DFT results

reaction Ru(acac)3* + O* → Ru(acac)2* + CH3C(O)2CHC(CH3)O* on Ru(0001), acac: acetylacetonate by RPBE//rev-vdW-DF2 (remark: this method puts whole depositions too far uphill; an adsorbed state has a lower form, perhaps behind a barrier) => surface reaction energy ΔE, each adsorbate in its own cell 0.27 eV
alpha-Al2O3, Pt(Al) center, charge +1, no free-carrier scattering, 1e20 defects/cm³ by r²SCAN + T-matrix and Boltzmann transport (remark: this method missed its lab check on dopants that give free carriers; the defect's scattering is probably a little low) => lattice thermal conductivity perpendicular to the c axis at 300 K 25.4 W/(m·K), lattice thermal conductivity along the c axis at 300 K 26.3 W/(m·K)
ZrO2 (space group P42/nmc), Ba on Zr's site by r²SCAN with HSE06 band edges => ZPL (e⁻ capture at q = 0) 3.49 eV, Franck–Condon relaxation energy on electron trapping by the 0 charge state 3.15 eV, mean phonon energy ħω for electron capture at q = 0 66 meV, lower bound on the HR factor for electron capture at charge 0 47.6, classical barrier for nonradiative electron capture in the 0 charge state 0.01 eV
reaction Ni(Me-amd)2* → Ni(Me-amd)* + Me-amd* on Al/Ni-terminated NiAl(110), Me-amd: N,N'-dimethylacetamidinate by RPBE//rev-vdW-DF2 (remark: the saddle has no imaginary mode on a rigid slab) => activation energy from the adsorbed reactant 0.38 eV, transition-state energy referenced to the vapour-phase reactant -0.60 eV
SiGe:B (F-43m, N_B = 2.2×10²⁰ cm⁻³, 0.926% of Si sites), ordered alloy, periodic array of neutral dopants, at the undoped r2SCAN lattice, no spin-orbit coupling by TASK on r²SCAN geometries (remark: the same calculation in HSE06 missed its lab check) => calculated host band gap change from the same number of free holes alone (jellium countercharge, no dopant atoms) 0.005 eV, optical effective mass m*_opt of the dopant-free host with as many holes and a uniform neutralizing background 0.264 m0, unscreened plasma energy of the pristine host with as many holes and a uniform compensating background charge 1.06 eV
amorphous InGaZnO4 with an OH coverage of 6.9 nm⁻², etch step HCl(g) → Cl (on 1 Ga) + H (on 1 O) (HCl splitting its H-Cl bond, starting over Zn and O), 1.16 nm² cell by r²SCAN+rVV10 (remark: not checked against measurements; one patch of a glass that a learned potential made; other bonds change too; the surface is metastable, as it has a lower form) => energy of reaction ΔE_r for the same dissociation to the most energetically favorable product found (referenced to separated reactants, bonding not necessarily as written) -1.70 eV
the aqueous conversion of [Ba(C6H5O7)(H2O)5]⁻ (distorted dodecahedral, singlet, ligand bound by 1 alcohol OH and 2 carboxyl O, protonated at coordinated alcohol O) to [Ba(C6H5O7)(H2O)7]⁻ (capped square antiprismatic, singlet, ligand bound by 2 carboxyl O, protonated at alcohol O), balanced by liquid water; ligand, in any protonation state: citrate by r²SCAN-D4/SMD//B3LYP-D4 with no outer waters (remark: not checked against measurements) => standard Gibbs energy difference (products − reactants) at 25 °C 22.5 kJ/mol
second intermediate in the aqueous cleavage of the Ge-O bond of GeH2(SiH3)-OH (a cluster model of SiGe) by F⁻, 3 further explicit waters, etchant at 1 mol/L, associative path; at this point: adduct by B3LYP-D4/C-PCM => germanium–oxygen separation along the bond to the leaving group 2.314 angstrom, d(Ge–F) of the new bond 1.902 angstrom, entering group–reaction centre–leaving group bond angle 176 degrees